DFT results

Holes in the valence band of Al$_{2}$Si$_{2}$Sr (P$\bar{3}$m1, No. 164) was studied in HSE06 + spin-orbit coupling, where its maximum power factor divided by relaxation time at 300 K equals 5.7 ×10¹⁰ W/(m K² s), its maximum power factor divided by relaxation time at 600 K equals 18 ×10¹⁰ W/(m K² s) and its maximum power factor divided by relaxation time at 900 K equals 33 ×10¹⁰ W/(m K² s).

Within r2SCAN, O$_{14}$P$_{2}$Pb$_{3}$WZn$_{3}$ (P321, No. 150) (remark: signs depend on the cell's orientation) is found to have a linear EO (Pockels) coefficient r$_{11}$ of 6.19 pm/V and a linear EO (Pockels) coefficient r$_{41}$ of 0.38 pm/V.

Ca$_{2}$MgMnSe$_{4}$ (P2/m, No. 10) (T = 600 K) was studied in r2SCAN, where its cubic anharmonic force as a percentage of the harmonic force at classical thermal displacements equals 28, its Γ$_{4ph}$ as a percentage of Γ$_{total}$ for heat-carrying phonons equals 25 and its coherence contribution to lattice thermal conductivity in percent equals 21.

Holes in the valence band of BiLaO$_{2}$Te (I4mm, No. 107) was studied in HSE06 + spin-orbit coupling, where its maximum power factor divided by relaxation time at 300 K equals 43 ×10¹⁰ W/(m K² s), its maximum power factor divided by relaxation time at 600 K equals 88 ×10¹⁰ W/(m K² s) and its maximum power factor divided by relaxation time at 900 K equals 120 ×10¹⁰ W/(m K² s).

Within r²SCAN and r²SCAN+rVV10, lithium yttrium borohydride (P$\bar{4}$2m, No. 111) is found to have a static ε$_{r}$ of 4.0.

K$_{2}$PtS$_{2}$ (Immm, No. 71) was studied in r2SCAN, where its theoretical band gap E$_{g}$ equals 1.49 eV.

Within r²SCAN+rVV10, strontium arsenide (P$\bar{3}$m1, No. 164) is found to have a maximum phonon wavenumber of 202 cm-1, a highest zone-center longitudinal optical phonon frequency of 202 cm-1, an average phonon frequency ⟨ω⟩ of 113 cm-1, a Θ$_{D}$ from the first moment of the phonon DOS of 217 K, a maximum phonon gap of 0 cm-1 and a zero-point energy (ZPE) of 21.1 meV/atom.

Lu2NiMnO6 (P21/c) (at 600 K) was studied in r²SCAN+U, where its κ$_{L}$ equals 3.2 W/m·K, its κ$_{L}$ (isotopically pure) equals 3.2 W/m·K, its lattice thermal conductivity of a polycrystal with 100 nm grains equals 2.5 W/m·K, its lattice component of thermal diffusivity equals 0.86 mm²/s, its ρc_v equals 3.66 MJ/(m³ K) and its anharmonic linewidth/frequency (heat-capacity-weighted, %) equals 3.9.

N-type carriers in AgCuGa$_{2}$Se$_{2}$Te$_{2}$ (C2, No. 5) was studied in HSE06 + spin-orbit coupling, where its highest power factor normalised by the relaxation time at 300 K with a Seebeck coefficient of magnitude no less than 100 microvolts per K equals 1.3 ×10¹⁰ W/(m K² s), its highest power factor normalised by the relaxation time at 600 K with a Seebeck coefficient of magnitude no less than 100 microvolts per K equals 3.5 ×10¹⁰ W/(m K² s) and its highest power factor normalised by the relaxation time at 900 K with a Seebeck coefficient of magnitude no less than 100 microvolts per K equals 12 ×10¹⁰ W/(m K² s).

Within r²SCAN + spin-orbit coupling, n-type carriers in O$_{22}$Si$_{4}$Sr$_{4}$Ti$_{5}$ (C2/m, No. 12) is found to have a thermopower at 600 K for a doping level of 1e+18 cm⁻³ of -586 uV/K, a thermopower at 600 K for a doping level of 1e+19 cm⁻³ of -387 uV/K, a thermopower at 600 K for a doping level of 1e+20 cm⁻³ of -190 uV/K and a thermopower at 600 K for a doping level of 1e+21 cm⁻³ of -36 uV/K.

delafossite CuLaO$_{2}$ was studied in r2SCAN, where its vibrational free energy at 50 K equals 49 meV/atom, its vibrational free energy at 100 K equals 46 meV/atom, its vibrational free energy at 200 K equals 31 meV/atom, its vibrational free energy at 298 K equals 6 meV/atom, its vibrational free energy at 600 K equals -107 meV/atom and its vibrational free energy at 1000 K equals -315 meV/atom.

SrYAgTe3 (Pnma) was studied in r²SCAN+rVV10, where its vibrational free energy at 50 K equals 17 meV/atom, its vibrational free energy at 100 K equals 10 meV/atom, its vibrational free energy at 200 K equals -20 meV/atom, its vibrational free energy at 298 K equals -61 meV/atom, its vibrational free energy at 600 K equals -233 meV/atom and its vibrational free energy at 1000 K equals -521 meV/atom.